[HSE06] VPt₃ (100) surface [P2₁/m], 9.4 Å thin film: density of states within about 0.2 eV of the Fermi energy = 0.515 states/eV per atom
[PBEsol+SOC] β-Co (111) surface, 6.0 Å thin film: density of states within about 0.2 eV of the Fermi energy = 1.219 states/eV per atom, maximum local spin moment = 1.672 Bohr magnetons, largest magnitude of the atomic orbital moment μ_L = 0.075 Bohr magnetons
[r2SCAN] Hf₂Zr₃Rh₃ (010) surface [Immm], 11.7 Å thin film: density of states within about 0.2 eV of the Fermi energy = 0.809 states/eV per atom
[WC] BaRhGe₃ [I4mm]: density of states within about 0.2 eV of the Fermi energy = 0.387 states/eV per atom
[r2SCAN+SOC] Pt4In [I4/m]: density of states within about 0.2 eV of the Fermi energy = 0.779 states/eV per atom
[HSE06] SrAuP (100) surface [I4̄m2], 4.3 Å thin film (remark: doubtful): density of states within about 0.2 eV of the Fermi energy = 0.259 states/eV per atom
[HSE06] Zr8Cu [I4/mmm], (100) surface, 9.5 Å film: density of states within about 0.2 eV of the Fermi energy = 0.869 states/eV per atom
[LDA] Pb₈Te (001) surface [I4/mmm], 10.0 Å thin film: density of states within about 0.2 eV of the Fermi energy = 0.490 states/eV per atom
[PBEsol] Ge₃C (112̄0) surface [R3̄m], 7.3 Å thin film: density of states within about 0.2 eV of the Fermi energy = 0.444 states/eV per atom
[vdW-DF2] IrPt₃Sb₈ (0001) surface [R3̄], 11.2 Å thin film (remark: doubtful): density of states within about 0.2 eV of the Fermi energy = 0.501 states/eV per atom
[r2SCAN] Sc₂AsSe, (112̄0)-oriented film, thickness ≈ 10 Å, indexed as {110} in the underlying cubic cell: density of states within about 0.2 eV of the Fermi energy = 0.494 states/eV per atom
[r2SCAN+SOC] B2 VRu [Pm-3m], (110) surface, 8.4 Å film: density of states within about 0.2 eV of the Fermi energy = 0.956 states/eV per atom
[HSEsol] ZrCuAl (101̄0) surface [P6̄2m], 22.7 Å thin film: density of states within about 0.2 eV of the Fermi energy = 0.454 states/eV per atom
[HSE06] Ti6GeSi2 [P-62m]: density of states within about 0.2 eV of the Fermi energy = 0.440 states/eV per atom
[BEEF-vdW] FeAl6Si2 [P-62m]: density of states within about 0.2 eV of the Fermi energy = 0.321 states/eV per atom
[WC] ScAgSn (112̄0) surface [P6̄m2], 4.7 Å thin film: density of states within about 0.2 eV of the Fermi energy = 1.088 states/eV per atom
[rVV10] Mo₂VSe₅Te [Cm]: density of states within about 0.2 eV of the Fermi energy = 0.342 states/eV per atom, spin polarization near E_F = -8.87 %, maximum local spin moment = 0.565 Bohr magnetons
[AM05] Au₅Cu (110) surface [P4/mmm], 4.0 Å thin film: density of states within about 0.2 eV of the Fermi energy = 0.342 states/eV per atom
[SCAN+rVV10] NbMo₆ [R3̄m]: density of states within about 0.2 eV of the Fermi energy = 0.482 states/eV per atom
[r2SCAN] L12 AgCu₃ (111) surface [Pm3̄m], 6.4 Å thin film (remark: doubtful: the k-mesh, or the interpolation on it, may be too coarse): density of states within about 0.2 eV of the Fermi energy = 0.556 states/eV per atom
[rMS-RPBEl] TiNiGe, (110)-oriented film, approximately 8 Å thick, indexed in the ordered unit cell, with Sn on the outermost Ge sites: density of states within about 0.2 eV of the Fermi energy = 0.551 states/eV per atom
[r2SCAN] Pt₂NiAgAl₆ (112̄0) surface [P3m1], 6.3 Å thin film: density of states within about 0.2 eV of the Fermi energy = 0.373 states/eV per atom
[r2SCAN+D3(BJ)-ATM] Zr2TaSe5Te [Cm], sheet, 1 layer: density of states within about 0.2 eV of the Fermi energy = 0.359 states/eV per atom
[PBEsol] CrRh₂ [P6₃/mmc]: density of states within about 0.2 eV of the Fermi energy = 0.791 states/eV per atom